1. N on O's site with added H near the interface of amorphous SiO2 on amorphous InGaZnO4, 1.1 Å into the amorphous InGaZnO4 from interface 2: HSE06 (remark: one site in one model; not checked against measurements) binding energy (positive if bound) relative to interstitial H 6.0 Å into the amorphous InGaZnO4 (Fermi level at the CBM of amorphous InGaZnO4) 0.45 eV